hexagonal Co3NiCu3Hg (P-6m2)
functional: LDA (VWN)
density of states within about 0.2 eV of the Fermi level: 0.918 states/eV per atom
spin polarisation near the Fermi level: -58.27 %
largest spin moment on one atom: 1.493 μB

orthorhombic TaNbN2 (Pmm2), under 1.5 GPa pressure
functional: PBEsol
density of states within about 0.2 eV of the Fermi level: 0.067 states/eV per atom

Nb2MoWS8, 2D slab, biaxial in-plane strain ε = -1%
functional: GFN1-xTB (tight binding)
density of states within about 0.2 eV of the Fermi level: 0.722 states/eV per atom
energy relative to the unstrained cell: 1.693 meV/atom
mean in-plane stress, positive in tension: -1.013 N/m

fcc Au
functional: revPBE
density of states within about 0.2 eV of the Fermi level: 0.289 states/eV per atom
mean Fermi velocity: 13.56 10⁵ m/s
shear modulus (Hill average): 22.31 GPa
Young's modulus (Hill average): 63.23 GPa
elastic constant C11: 140.8 GPa
elastic constant C12: 119.6 GPa
observed: shear modulus = 27.6 GPa (fcc, 293 K), Young's modulus = 80 GPa (fcc, 293 K), C11 = 187 GPa (single crystal, 298 K), C12 = 163.1 GPa (single crystal, 300 K, adiabatic)